Computed values

glassy PSeS (atomic ratio P:Se:S = 10:77:13) | r²SCAN+rVV10 (remark: a learned potential made the glass) | specific heat capacity in the harmonic approximation at 500 K 0.356 J/g·K | specific heat capacity in the harmonic approximation at 600 K 0.359 J/g·K
amorphous Ge8Te60S32 | r²SCAN+rVV10 (remark: a learned potential made the glass) | specific heat capacity in the harmonic approximation at 100 K 0.193 J/g·K | specific heat capacity in the harmonic approximation at 150 K 0.224 J/g·K | specific heat capacity in the harmonic approximation at 200 K 0.240 J/g·K | specific heat capacity in the harmonic approximation at 250 K 0.249 J/g·K | specific heat capacity in the harmonic approximation at 300 K 0.254 J/g·K | specific heat capacity in the harmonic approximation at 400 K 0.260 J/g·K
glassy SiN0.515 (density 2.551 g/cm³) | r²SCAN+rVV10 (remark: a learned potential made the glass) | specific heat capacity in the harmonic approximation at 100 K 0.226 J/g·K | specific heat capacity in the harmonic approximation at 150 K 0.389 J/g·K | specific heat capacity in the harmonic approximation at 200 K 0.525 J/g·K | specific heat capacity in the harmonic approximation at 250 K 0.632 J/g·K | specific heat capacity in the harmonic approximation at 300 K 0.715 J/g·K | specific heat capacity in the harmonic approximation at 400 K 0.830 J/g·K
glassy Ge19.5Pb14Al5.4O61.1 | r²SCAN+rVV10 (remark: a learned potential made the glass) | specific heat capacity in the harmonic approximation at 500 K 0.403 J/g·K | specific heat capacity in the harmonic approximation at 600 K 0.418 J/g·K
amorphous Sn51Zn35In14 oxide | r²SCAN+rVV10 (remark: a learned potential made the glass) | specific heat capacity in the harmonic approximation at 100 K 0.175 J/g·K | specific heat capacity in the harmonic approximation at 150 K 0.257 J/g·K | specific heat capacity in the harmonic approximation at 200 K 0.319 J/g·K | specific heat capacity in the harmonic approximation at 250 K 0.365 J/g·K | specific heat capacity in the harmonic approximation at 300 K 0.399 J/g·K | specific heat capacity in the harmonic approximation at 400 K 0.441 J/g·K
glassy SbTeSe (atomic ratio Sb:Te:Se = 16:64:20) | r²SCAN+rVV10 (remark: a learned potential made the glass) | specific heat capacity in the harmonic approximation at 100 K 0.178 J/g·K | specific heat capacity in the harmonic approximation at 150 K 0.196 J/g·K | specific heat capacity in the harmonic approximation at 200 K 0.203 J/g·K | specific heat capacity in the harmonic approximation at 250 K 0.206 J/g·K | specific heat capacity in the harmonic approximation at 300 K 0.208 J/g·K | specific heat capacity in the harmonic approximation at 400 K 0.210 J/g·K
glassy Hf–Al–O–N (21.2 at.% Hf, 15.4 at.% Al, 58.9 at.% O and 4.4 at.% N) | r²SCAN+rVV10 (remark: a learned potential made the glass) | specific heat capacity in the harmonic approximation at 500 K 0.416 J/g·K | specific heat capacity in the harmonic approximation at 600 K 0.433 J/g·K
glassy Si–Al–Mg–B–O–N (25.2 at.% Si, 6.2 at.% Al, 5.4 at.% Mg, 4.5 at.% B, 32.3 at.% O and 26.4 at.% N) | r²SCAN+rVV10 (remark: a learned potential made the glass) | specific heat capacity in the harmonic approximation at 500 K 1.01 J/g·K | specific heat capacity in the harmonic approximation at 600 K 1.07 J/g·K